{"compound": "aqueous reaction Si(NH2)3-NH2 + OH⁻ (Si–N scission, SiN_x cluster model)", "system": "3 additional explicit H₂O, etchant at 1 mol L⁻¹, associative reaction path", "method": "PBE0-D3(BJ)/SMD//B3LYP-D4", "remark": "this method missed its lab check; ωB97M-V's Si-N barriers are far below those from measured etch rates", "Gibbs energy of activation at 25 °C taken as the largest increase from the reactants or any preceding minimum [kJ/mol]": 73.6, "lg(k/s⁻¹) per bond from Eyring theory at 25 °C and c(etchant) = 1 mol/L": -0.1}
{"compound": "amorphous Al2O3 with 7.2 OH per nm²", "system": "reaction Mo(cht)(CO)3 → Mo(cht)(CO)2* + CO (Mo(cht)(CO)3 = tricarbonyl(cycloheptatriene)molybdenum), 1.11 nm² cell, gas at 10 Pa", "method": "transition-state theory on r2SCAN+rVV10", "remark": "not checked against measurements; one patch of a glass that a learned potential made; the slab has a lower form", "Arrhenius desorption energy E_des of the gaseous product, T = 250 °C [eV]": 0.20, "log10 of the frequency factor for desorption of the gaseous product in s⁻¹ at 250 °C": 14.4, "log10 of the first-order rate constant for desorption of the gaseous product in s⁻¹ at 250 °C": 12.4}
{"compound": "Si(100)-(2×1):H with H–Si–Si–H dimers", "system": "O atom (in C3H6O2; bonded to H and C) of reacted EtCOOH (inserted into a surface Si-Si bond), areal coverage of 0.85 per square nanometer", "method": "HSE06 ΔSCF on r2SCAN+rVV10 geometries", "remark": "other products may be lower", "BE(O 1s) relative to E_vac of the surface prior to adsorption (single-line experimental calibration) [eV]": 537.50}
{"compound": "amorphous oxide with a metal composition of In:Ga:Zn = 10:1:1", "system": "105 O atoms, sample 1, generated by quenching, no defect introduced", "method": "HSE06 on r2SCAN geometries", "remark": "such values missed their lab check; a learned potential made the glass", "average magnitude of the ¹⁷O quadrupole coupling constant C_Q over all O atoms [MHz]": 3.20, "mean abs(C_Q) of ¹⁷O (38 sites, O–metal CN = 3) [MHz]": 4.73, "mean abs(C_Q) of ¹⁷O (67 sites, O–metal CN = 4) [MHz]": 2.33}
{"compound": "zinc-blende GaP", "space_group": "F-43m", "system": "Sb on Ga's site, charge +2, no free-carrier scattering, 1e20 defects/cm³", "method": "HSE06 (partly with r2SCAN force constants) + T-matrix and Boltzmann transport", "remark": "the same calculation in r2SCAN missed its lab check on dopants that give free carriers", "mean rate of pure mass-difference scattering of phonons by defects at 0.5 THz [ns⁻¹]": 0.0051, "mean rate of pure mass-difference scattering of phonons by defects at 1 THz [ns⁻¹]": 0.10, "mean rate of pure mass-difference scattering of phonons by defects at 1.5 THz [ns⁻¹]": 0.79, "mean rate of pure mass-difference scattering of phonons by defects at 2 THz [ns⁻¹]": 5.8, "mean rate of pure mass-difference scattering of phonons by defects at 3 THz [ns⁻¹]": 35}
{"compound": "amorphous oxide with a metal composition of In:Ga:Zn = 1:4:1", "system": "interstitial H (charge 0; as a hydroxyl; nearest metals Ga at 2.1 Å, Ga at 2.4 Å, Zn at 2.4 Å, Ga at 2.6 Å and Ga at 3.3 Å)", "method": "r2SCAN meta-GGA", "remark": "not checked against measurements; a learned potential made the glass; it may ionize in a larger cell; this form is never the stable one in HSE06", "rms EPR linewidth ΔB_rms (whole pattern, In, Ga and H hyperfine structure) [mT]": 82.9, "second-moment width √M2 of the full In, Ga and H ESR hyperfine envelope omitting the nucleus with the largest share of M2 [mT]": 9.6, "fractional spin participation ratio in a supercell of approximately 170 atoms": 0.033}
{"compound": "amorphous InGaZnO4 of low density (5.24 g/cm³)", "system": "In atom (bonded to 6 O; 3.60 Å from the defect) at interstitial H (charge -1; as H on metal; nearest metals Ga at 1.6 Å, Zn at 1.8 Å, Ga at 3.0 Å, Zn at 3.2 Å and Ga at 3.3 Å)", "method": "r2SCAN meta-GGA", "remark": "such values missed their lab check, which had only other elements; a learned potential made the glass; usually not the lowest form at this charge; the sign means little, as η is near 1", "¹¹⁵In quadrupole coupling C_Q (eQV_zz/h) [MHz]": -144, "η (EFG)": 0.99}
{"compound": "3-layer-thick MoSe2 film with an AbA–CaC–AcA stacking pattern", "system": "stacking listed bottom to top, anions in uppercase", "method": "optB86b-vdW", "remark": "not checked against measurements", "van der Waals gap between the facing atomic planes of layers 1 and 2 from the bottom [angstrom]": 3.170, "van der Waals gap between the facing atomic planes of layers 2 and 3 from the bottom [angstrom]": 3.175}
{"compound": "Zr + Rh system (two neutral atoms in free space)", "system": "μ < 0 if Rh is δ−, lowest-energy electronic solution found", "method": "scalar-relativistic r2SCAN", "μ at 1.3 Å separation [D]": -1.35, "μ at 1.4 Å separation [D]": -1.44, "μ at 1.5 Å separation [D]": -1.59, "μ at 1.6 Å separation [D]": -1.69, "μ at 1.8 Å separation [D]": -1.84, "μ at 2 Å separation [D]": -1.90}
{"compound": "the reaction MoOI2* → MoOI* + I* on Mo(110)", "method": "rev-vdW-DF2", "remark": "this method puts whole depositions too far uphill", "ΔrE for separately adsorbed species [eV]": -0.49}
{"compound": "m-hafnium dioxide", "system": "B_Hf defect, most stable configuration of each charge state", "method": "HSE06 hybrid DFT", "remark": "not checked against measurements", "relaxation volume ΔV_rel of the -1 charge state, Fermi energy at the valence band edge [Å^3]": 2.1, "relaxation volume at charge -1, Fermi level at the bottom of the conduction band [Å^3]": 2.1, "gradient of formation energy against tensile biaxial strain, (001) plane, charge -1, p-type limit (EF at VBM) [meV/%]": -28, "strain coefficient of the formation energy for uniaxial stress along [100], tension positive, charge state q = -1, EF = VBM [meV/%]": -90}
{"compound": "amorphous oxide with a metal composition of In:Ga:Zn = 2:2:1", "system": "Ga atom (bonded to 4 O; 3.98 Å from the defect) at interstitial H (charge -1; as H on metal; nearest metals In at 1.9 Å, In at 2.0 Å, Ga at 2.6 Å, Ga at 3.1 Å and In at 3.1 Å)", "method": "r2SCAN meta-GGA", "remark": "not checked against measurements; a learned potential made the glass; usually not the lowest form at this charge; without the cell's charged background, about 0.2 eV higher per unit of positive charge; with the core hole its sign may differ", "initial-state Ga 1s core-level binding energy shift relative to the Ga average in the defect-free film [eV]": 0.02, "change in the atom's initial-state Ga 1s binding energy on introducing the defect [eV]": 0.01}